We ran LDA on PbCdSSe (space group P-6m2) (lattice parameters set to MgPbSSe values) (remark: without LO-TO splitting) and found that its highest zone-center phonon is 250 cm-1.
We ran PBEsol on ordered Ba0.5Sr0.5Te (space group R3m) (remark: without LO-TO splitting) and found that its highest zone-center phonon is 142 cm-1.
We ran PBEsol on YCuTe2 (space group R3m) (remark: without LO-TO splitting) and found that its highest zone-center phonon is 222 cm-1.
When InCdRhIr (space group F-43m) is calculated with PET-OMat-S (machine-learned potential) (remark: without LO-TO splitting), the highest zone-center phonon is 174 cm-1.